[GFN1-xTB (tight binding)] C1 Si7 (space group P-43m): K0 = 106 GPa
[PET-OMAD-S (machine-learned potential)] Ga2 P2 Sr1 (space group P6_3/mmc): K0 = 59 GPa
[MACE-MPA-0 (machine-learned potential)] CaSnO2S (space group P4/mmm): K0 = 77 GPa
[PET-MAD-S 1.6 (machine-learned potential)] C1 Hf1 P3 Ti3 (space group R3m): K0 = 162 GPa
[PBE] C2 Si1 Zr1 (space group P3m1): K0 = 158 GPa
[PBEsol] Ga1 P3 Sb2 (space group Imm2): K0 = 30 GPa
[PET-OMat-S (machine-learned potential)] Al1 N3 Sc2 (space group Imm2): K0 = 150 GPa
[EAM (force field)] L12 PdCu3 (space group Pm-3m), on the lattice of AuCu3: K0 = 112 GPa